{"compound": "Janus WSSe homobilayer with atomic sequence S-W-Se-Se-W-S and stacking sequence AbA BcB from bottom to top", "system": "with +2% biaxial strain applied, stacking notation starts at the bottom, capitals mark anions", "method": "rev-vdW-DF2 with spin-orbit coupling", "remark": "not checked against measurements", "splitting of the top two valence bands at K [meV]": 60, "mean electrostatic potential at the upper layer's atoms minus the lower's [mV]": -45.3}